Simulation summary

Crystal & Space group & Method & Result \\
\hline
CaO₃Pd & R3̄, no. 148 & PBEsol & polarization-averaged long-wavelength refractive index 2.603 \\
B₄Co₄Mn₃Ni & Amm2, no. 38 & SevenNet-0 (machine-learned potential) & largest normal-mode wavenumber at the simulation cell's Brillouin-zone center 542.8 1/cm; ΔE_mix vs. Fmmm CoNiB and Fmmm CoMnB 13.67 meV/atom \\